* reaction CpH* → (Cp)* + H* on Si-terminated ZrSi2(021) (axes c < a < b): RPBE//rev-vdW-DF2 (remark: not checked against measurements) ΔE_rxn (species adsorbed separately) -0.11 eV
* interstitial H in a stack of amorphous HfO2 between TiN(111) electrodes with 5.2 more O per nm², 8.9 Å from the electrode's outer plane at interface 1, in the amorphous HfO2, 8.6×10¹³ per cm²: HSE06 (remark: one site in one model; the defect moves or rebonds away from this site; includes a wider rearrangement of the stack; includes a false magnetism of the electrode; far spins add noise; only one void was searched; not checked against measurements) formation energy with EF at the electrode Fermi level, relative to H2 molecules -1.88 eV
* gaseous InEt2(hmds), name: (bis(trimethylsilyl)amido)diethylindium (INCA-1): binary-encounter-Bethe (BEB) theory on Hartree-Fock orbitals with an ωB97M-V threshold (remark: not checked against measurements) total electron impact ionisation cross-section at 50 eV 38.0 Å², total electron impact ionisation cross-section at 70 eV 40.3 Å², total electron impact ionisation cross-section at 100 eV 39.1 Å², total electron impact ionisation cross-section at 200 eV 30.9 Å², total electron impact ionisation cross-section at 500 eV 18.1 Å², total electron impact ionisation cross-section at 1000 eV 11.0 Å²
* gas-phase reaction Mg(NEtMe)2 → Mg(NHMe)(NEtMe) + C2H4: r2SCAN-D4//PBE0-D3(BJ) (remark: not checked against measurements) reaction enthalpy at 298 K 94.3 kJ/mol
* CH2C(ads) → CHC(ads) + H(ads) on the Mo(321) surface: optB88-vdW//rev-vdW-DF2 (remark: the same calculation in rev-vdW-DF2 missed its lab check) reaction barrier measured from the adsorbed reactant 0.52 eV
* gas-phase reaction GeCl4 + H2S → GeCl3(SH) + HCl: ωB97M(2)//PBE0-D3(BJ) (remark: not checked against measurements) reaction enthalpy at 298 K 14.0 kJ/mol
* N2O(ads) on bare monoclinic-phase ZrO2(-111), intact molecule, surface coverage 0.75 nm^-2: r2SCAN+rVV10 net Bader charge of the adsorbate 0.00 e, E_vac(after adsorption) − E_vac(before adsorption) -0.20 eV
* bare W(110) surface, one impact of a neutral 25 eV Cl atom, incident along the normal, on a line that passes 0.87 Å from W at the top and 0.84 Å from W 2.1 Å below the top, slab at 0 K: r2SCAN molecular dynamics (remark: one trajectory, not a mean) maximum depth d_max of Cl below the topmost host atom (negative above it) -1.00 angstrom, minimum projectile–W distance along the trajectory 1.53 angstrom, max. recoil energy (target W atoms) 7.53 eV
* acetic acid adsorbed on amorphous InGaZnO4 with 6.9 OH per nm², intact molecule, surface coverage 0.86 nm^-2: ωB97M-V//r2SCAN+rVV10 (remark: not checked against measurements; one small patch, and a learned potential made the glass; the surface is metastable, as it has a lower form) adsorption energy, negative when adsorption is favourable -1.30 eV
* a free-standing (101) film of 6 cation layers cut from tetragonal (P42/nmc) ZrO2, indexed on a 3.6 × 3.6 × 5.2 Å cell, bare, doped with 2 Gd for Zr and 1 O vacancy per 45 Å² cell, dopants in the outermost cation layer: PBEsol on r2SCAN+rVV10 geometries (remark: the same calculation in r2SCAN+rVV10 missed its lab check; the doped film is only metastable with the dopants in the middle) dopant segregation energy relative to the middle of the slab (negative = favorable) -0.494 eV per Gd
* c-Si, Au_i defect, spin-polarized, total moment 1 μB at charge state 0 and 0 μB at charge state -1, not the lowest-energy structure but a metastable one at charge state -1: HISS (remark: one charge is never the lowest (negative U); such values missed their lab check) FWHM at 0 K of the luminescence from hole capture by a centre of charge -1 0.04 eV
* pristine Ru(0001), O atom (bonded to C, and to Ru of the surface; one of 2 alike) of intact adsorbed CO2, adsorbed at an areal density of 0.99/nm²: RPBE ΔSCF on r2SCAN+rVV10 geometries (remark: not checked against measurements) BE(O 1s) + Φ(adsorbate-free surface) − BE(O 1s, O bonded to C in CO2 gas) -6.09 eV
* amorphous Al2O3 with 7.2 OH/nm², MoO2Cl2 adsorbed on a full inhibitor layer of benzenethiol (bound by PhSH + OH* → C6H5S* + H2O; 2.7 per nm²), 1.11 nm² supercell, gas pressure 10 Pa: transition-state theory on HSE06-D3(BJ)//r2SCAN+rVV10 (remark: not checked against measurements; one patch of a glass that a learned potential made; the slab has a lower form; with estimated vibrations) lg θeq for molecular adsorption at 400 °C, with no reactions considered -3.5
* amorphous SiO2 with 4.1 OH/nm², reaction O-H* + Hf(NMe2)4 → O-Hf(NMe2)3* + HNMe2 (Hf(NMe2)4 = tetrakis(dimethylamido)hafnium) at a full inhibitor layer of 2,2,6,6-tetramethyl-3,5-heptanedione (enol) (bound by Hthd + OH* → C11H19O2* + H2O; 1.4 per nm²), less one molecule per cell,, 1.45 nm² supercell, gas pressure 10 Pa: transition-state theory on r2SCAN+rVV10 (remark: not checked against measurements; from a constrained structure, not a true saddle; one patch of a glass that a learned potential made; other bonds change too; the slab has a lower form; with estimated vibrations) lg(k_rev/s⁻¹), T = 250 °C -11.3
* silicon at a Σ5 coincidence-site-lattice symmetric tilt boundary in fcc Ir, (210) plane and [001] tilt axis, substitutional solute on the Ir site, 3.03 atoms nm⁻²: r²SCAN closest Si-Ir approach 2.33 angstrom, Bader charge of the Si solute 1.40 e, extra boundary-normal displacement of the grains compared with the clean boundary (positive = expansion) -0.13 angstrom
* non-crystalline In–Ga–Zn oxide with [In]:[Ga]:[Zn] = 4:2:3, Ga atom (bonded to 4 O; 2.79 Å from the defect) at interstitial H (charge -1; as H on metal; nearest metals In at 1.8 Å, In at 2.0 Å, Ga at 2.8 Å, Zn at 3.3 Å and Zn at 3.4 Å): r²SCAN (remark: such values missed their lab check; a learned potential made the glass; usually not the lowest form at this charge; includes a lasting rearrangement of the glass) ⁷¹Ga quadrupolar coupling constant C_Q -15.8 MHz, quadrupolar asymmetry 0.36
* amorphous HfO2 with 6.7 OH/nm², reaction O-H* + Ru(dmbd)(CO)3 → O-Ru(CO)3(dmbd·H)* (Ru(dmbd)(CO)3 = tricarbonyl(2,3-dimethylbutadiene)ruthenium), 1.19 nm² supercell, gas pressure 10 Pa: transition-state theory on ωB97M-V//r2SCAN+rVV10 (remark: r2SCAN+rVV10 missed its lab check on sticking probabilities; a lower path may exist; one patch of a glass that a learned potential made; with estimated vibrations) base-10 logarithm of the unimolecular rate constant from the adsorbed state in s⁻¹ at 250 °C -5.1
* Zr–N bond cleavage in Zr(OH)3-NHZr(OH)3 (a cluster model of an oxidized zirconium nitride surface) by OH⁻ in aqueous solution, extra explicit H2O: 3, etchant: 1 mol/L, reaction type: hydrolysis: LC-ωPBE-D3(BJ)/SMD//B3LYP-D4 (remark: this method missed its lab check; the change with temperature is unreliable; rough, as its top isn't a saddle; the metal has fewer neighbors than in many solids, so may react far more easily than its film; the metal may hold too few waters; ωB97M-V's barriers on metals are below measured ones; forms with a further bridge, which can be much lower, were left out) log₁₀(k_TST/s⁻¹) per bond (80 °C, [etchant] = 1 M) 6.2
* gas-phase reaction Nb(SiH3)Cl4 → NbCl4 + SiH3: a collision-limit estimate on ωB97M-V//PBE0-D3(BJ) (remark: not checked against measurements) log10 of an upper bound on the high-pressure rate constant in s⁻¹ at 200 °C 3.3, log10 of an upper bound on the high-pressure rate constant in s⁻¹ at 300 °C 5.9, log10 of an upper bound on the high-pressure rate constant in s⁻¹ at 400 °C 7.6
* gaseous AsS2, name: arsenic disulfide: ωB97X-D3(BJ) zero point energy (ZPE) 0.077 eV
* polar orthorhombic (Pca21) HfO2 with Gd on 6.25% of the cation sites and compensating vacancies on 1.56% of the O sites, zero external stress, one Hf30Gd2O63 SQS supercell, one domain, index 1 for the long axis and 3 for the polar axis, pointing along P relative to fluorite: GGA-PBEsol (remark: not checked against measurements) piezo coefficient d33 -2.2 pm/V, piezo coefficient d31 -2.2 pm/V, piezo coefficient d32 -2.1 pm/V, piezo coefficient d15 -2.5 pm/V, piezo coefficient d24 7.6 pm/V, piezoelectric strain coefficient d33,f of a laterally clamped film, along c -3.61 pm/V
* Cl/Cu(110) (fcc) with one Cl adatom per cell, A = 108 Å² per surface cell: r2SCAN + Boltzmann transport (remark: this method missed its lab check) fraction of drift momentum lost in surface scattering, 1 - p (0 if specular) 0.190, surface-scattering contribution to the resistivity–thickness product per surface, thick-film limit, averaged over current directions 2.50 μΩ cm nm, resistivity size-effect coefficient per surface, Δρ × t, thick-film limit, transport along [1-10] 1.71 μΩ cm nm, resistivity size-effect coefficient per surface, Δρ × t, thick-film limit, transport along [001] 3.28 μΩ cm nm, diffuse scattering cross-section per defect, σ_diff 8.7 Å², Δ(ρt) relative to the clean surface, per defect per nm² 1.14 μΩ cm nm
* WOCl4 + BH3 → WH(BH2O)Cl4 addition transition state in the gas phase, singlet PES, step 1/2: ωB97X-D3(BJ) unsigned imaginary frequency νi 145 cm^-1, Hirshfeld group charge Q of the atoms originating from the first reactant 0.21 e
* 2H-MoSe2 (space group P63/mmc), B on Mo's site: DD-RSH-CAM (remark: not converged with the cell's size; a lower state may be missing; a charge may not be stable; this method missed its lab check) (0/+) level relative to the valence band maximum 0.01 eV, (0/+) level's depth below the conduction band minimum 1.38 eV